Calculated properties

At the RPBE level, Cu diffusion along the Σ13 (510)[001] symmetric tilt grain boundary in fcc Al (remark: the same calculation in r2SCAN missed its lab check) shows an energy of substitutional Cu relative to the lowest-energy Cu configuration there of 0.00 eV, an E(Cu_Al + V_Al pair) − E(most stable Cu state there) of 0.22 eV and an energy penalty for Cu as an interstitial or interstitialcy relative to its most stable state there of 0.11 eV.
At the r²SCAN+rVV10 level, Cu diffusion in bulk Ru (remark: the same calculation in r2SCAN missed its lab check) shows an energy of substitutional Cu relative to the lowest-energy Cu configuration there of 0.00 eV and an E(Cu_Ru + V_Ru pair) − E(most stable Cu state there) of 2.79 eV.